Calculated properties

Compound	Symmetry	Theory	Remark	Result
C5Nb5Zr	C2/m, no. 12	r²SCAN	-	elastic constant (C11) 500 GPa; elastic constant (C12) 118 GPa; elastic constant (C13) 162 GPa; elastic constant (C22) 544 GPa; elastic constant (C23) 114 GPa; elastic constant (C33) 501 GPa
C4H8GeO8	P2_1/c, no. 14	r²SCAN+rVV10	-	elastic constant (C11) 75.0 GPa; elastic constant (C12) 19.6 GPa; elastic constant (C13) 9.9 GPa; elastic constant (C22) 45.3 GPa; elastic constant (C23) 15.1 GPa; elastic constant (C33) 30.6 GPa
Al3Hf2Ir	P6_3/mmc, no. 194	r²SCAN	-	elastic constant (C11) 278 GPa; elastic constant (C12) 96.7 GPa; elastic constant (C13) 99.5 GPa; elastic constant (C33) 316 GPa; elastic constant (C44) 121 GPa
SrSnGeO5	C2/c	r²SCAN	elastically unstable	elastic constant (C11) 178 GPa; elastic constant (C12) 70.4 GPa; elastic constant (C13) 59.7 GPa; elastic constant (C22) 269 GPa; elastic constant (C23) 85.6 GPa; elastic constant (C33) 203 GPa
CaPdZnGe2	I-4m2	r²SCAN	-	elastic constant (C11) 144 GPa; elastic constant (C12) 37.8 GPa; elastic constant (C13) 64.1 GPa; elastic constant (C33) 162 GPa; elastic constant (C44) 37.9 GPa; elastic constant (C66) 25.2 GPa
Ca2O6VW	P2_1/c, no. 14	r²SCAN+U	-	elastic constant (C11) 256 GPa; elastic constant (C12) 126 GPa; elastic constant (C13) 86.3 GPa; elastic constant (C22) 260 GPa; elastic constant (C23) 86.5 GPa; elastic constant (C33) 305 GPa
Zr2W3Si4	P21/c	r²SCAN	-	elastic constant (C11) 338 GPa; elastic constant (C12) 169 GPa; elastic constant (C13) 141 GPa; elastic constant (C22) 341 GPa; elastic constant (C23) 128 GPa; elastic constant (C33) 353 GPa
O6TaV2	P1, no. 1	r²SCAN+U	-	elastic constant (C24) 6.2 GPa; elastic constant (C25) 10.7 GPa; elastic constant (C26) -17.2 GPa; elastic constant (C34) 0.5 GPa; elastic constant (C35) 20.5 GPa; elastic constant (C36) -3.5 GPa
PtZn8	I4/mmm, no. 139	r²SCAN	-	elastic constant (C11) 160 GPa; elastic constant (C12) 86.9 GPa; elastic constant (C13) 95.7 GPa; elastic constant (C33) 153 GPa; elastic constant (C44) 34.6 GPa; elastic constant (C66) 30.0 GPa
K2Ni3Se4	Fddd, no. 70	r²SCAN	-	elastic constant (C11) 62.7 GPa; elastic constant (C12) 39.2 GPa; elastic constant (C13) 12.0 GPa; elastic constant (C22) 60.9 GPa; elastic constant (C23) 9.6 GPa; elastic constant (C33) 27.5 GPa
Sr3In4Ga2	C2/m	r²SCAN	-	elastic constant (C44) 29.3 GPa; elastic constant (C55) 20.0 GPa; elastic constant (C66) 34.0 GPa; elastic constant (C15) 0.3 GPa; elastic constant (C25) -4.4 GPa; elastic constant (C35) -11.3 GPa
AgGeInTe4	I-4, no. 82	r²SCAN+rVV10	-	elastic constant (C16) 1.1 GPa